First-principles data

compound & space group & theory & calculated minimum vertical gap between the valence and conduction bands [eV] \\
\hline
Ge3N4 & P31c & HSE06 hybrid DFT & 3.85 \\
Li$_4$MoO$_5$ & P$\bar{1}$, #2 & r2SCAN meta-GGA & 3.19 \\